* cubic CsPbCl3 (Pm-3m): r²SCAN+rVV10 centre of gravity of the occupied Cl 3p states with respect to the top of the valence band -3.05 eV
* freieslebenite PbAgSbS₃: r²SCAN centre of gravity of the occupied Sb 5s states with respect to the top of the valence band -8.65 eV, Sb 5p electron count per atom (filled states) 2.5, S 3p electron count per atom (filled states) 4.7, centre of gravity of the occupied S 3p states with respect to the top of the valence band -2.67 eV
* CeSe₂S (P2₁/m, no. 11): r²SCAN+rVV10 centre of gravity of the occupied S 3p states with respect to the top of the valence band -2.24 eV
* Cs₅SbSe₄Cl₂ (Amm2, no. 38): r²SCAN+rVV10 centre of gravity of the occupied Se 4p states with respect to the top of the valence band -1.06 eV, Cl 3p electron count per atom (filled states) 5.8, centre of gravity of the occupied Cl 3p states with respect to the top of the valence band -2.17 eV